Simulation summary

Crystal & Space group & Theory & Remark & Result \\
\hline
Mg2Cd3HgS6 & P3m1 & r2SCAN meta-GGA & - & directional harmonic mean hole mass ⟨1/m$_{h}$*⟩⁻¹ 0.445 m₀ \\
KRb2Cu3AsP & R3m & HISS & - & directional harmonic mean hole mass ⟨1/m$_{h}$*⟩⁻¹ 0.996 m₀; G$_{VRH}$ 7.62 GPa; polycrystalline Young's modulus (Hill) 20.68 GPa; highest phonon frequency at q = 0 for the cell used in the calculation 354.9 cm-1; mixing enthalpy with respect to R$\bar{3}$m KRb$_{2}$Cu$_{3}$P$_{2}$ and R$\bar{3}$m KRb$_{2}$Cu$_{3}$As$_{2}$ 0.223 meV/atom; Poisson's ratio (Hill) 0.357 \\
rhombohedral Ba$_{4}$N$_{2}$HI & R$\bar{3}$m, No. 166 & DFT-LDA & doubtful & directional harmonic mean hole mass ⟨1/m$_{h}$*⟩⁻¹ 1.326 m₀ \\
orthorhombic FrCs$_{3}$Cl$_{4}$ & Cmmm, No. 65 & HSEsol & doubtful & directional harmonic mean hole mass ⟨1/m$_{h}$*⟩⁻¹ 1.534 m₀ \\